{"compound": "Hf2CN", "space_group": "#166", "system": "+1% isotropic strain within the (0001) plane", "method": "DFT-PBEsol", "volume [Å³ per atom]": 12.0}